DFT results

NaNi2S3 (R-3m); DFT (r2SCAN); ε_s 18.2
monoclinic TiCeBa₂O₆ (C2/m); DFT (r2SCAN); ε_s 82.2